Computed values

Crystal	Symmetry	Method	Result
(H3O)CF3SO3	P21/c	r²SCAN+rVV10	field gradient Vzz (C) -3.38 ×10²¹ V/m²; field gradient's asymmetry (C) 0.01; field gradient Vzz (S) -0.46 ×10²¹ V/m²; field gradient's asymmetry (S) 0.57; quadrupole coupling size (S) 0.773 MHz; highest NQR line (S) 0.407 MHz
tetragonal Cu8Ge	I4/mmm, tetragonal	r2SCAN	states at the Fermi level per eV per atom of its element (Cu 3d) 0.098; states at the Fermi level per eV per atom of its element (Ge 4s) 0.074; states at the Fermi level per eV per atom of its element (Ge 4p) 0.49
monoclinic MoNiRu	P21/m, monoclinic	r2SCAN	absorption of a small sphere in water (400 to 700 nm) 7.0 μm²/μm³; absorption of a small sphere in water (700 to 1350 nm) 2.6 μm²/μm³
tetragonal TaVMo	P4/nmm, tetragonal	r2SCAN	calculated band gap 0.00 eV
hexagonal Y3Ag2In3	P-62m, hexagonal	r2SCAN	elastic constant (C11) 107 GPa; elastic constant (C12) 51.7 GPa; elastic constant (C13) 56.1 GPa; elastic constant (C33) 79.7 GPa; elastic constant (C44) 51.7 GPa
CsAuC2	P4/mmm	HSE06	calculated band gap 2.78 eV
trigonal CsBiGeI6	P312, trigonal	r²SCAN shifted to the HSE06 gap + spin-orbit coupling	calculated onset above band gap 0.04 eV; onset of direct absorption at 10 per μm 2.57 eV; direct absorption at 589 nm 0.00 per μm; efficiency of an ideal solar cell 0.5 μm thick by direct absorption 17.7 %
rhombohedral BaRh2IrGa4	R-3m, rhombohedral	r2SCAN	reflectance (450 nm) 41 %; reflectance (550 nm) 50 %; reflectance (633 nm) 46 %; reflectance (650 nm) 45 %
orthorhombic Hf3S4	Cmmm, orthorhombic	HSE06	calculated band gap 0.00 eV
ZrCo2Pt	P4/mmm	r2SCAN	plasma frequency 4.03 eV; rms Fermi velocity 4.02 ×10⁵ m/s; resistivity times mean free path 15.0 ×10⁻¹⁶ Ω m²; lowest plasma frequency 3.78 eV; highest plasma frequency 4.15 eV; resistivity times mean free path along best axis 14.2 ×10⁻¹⁶ Ω m²
tetragonal HfNi14Ga	P4/mmm, tetragonal	r2SCAN	energy of formation -0.13 eV per atom
trigonal Y2ZrIr3	P-3m1, trigonal	r2SCAN	nearest neighbours (Y–Ir) 2.83 Å; nearest neighbours (Zr–Ir) 2.87 Å